- YAgSn in #186, +3.6% biaxial strain in the (0001) plane: BLYP calculated Eg 0.00 eV
- Ti5Cr in #65: DFT-LDA calculated Eg 0.00 eV